DFT results

Calculations on monoclinic P3O7 (No. 9) with HSE06 yield a theoretical Eg of 7.2 eV.

Calculations on VRu3 (Pm-3m) with r2SCAN yield a magnetic moment of 0.0 μ_B/atom.